First-principles data

At the hybrid DFT (HSE06) level, the (010) face of monoclinic magnesium silver indium sulfide (Mg$_2$AgInS$_4$) (Cm) (t$_{film}$ = 6.1 Å) shows an ionization energy of 5.98 eV.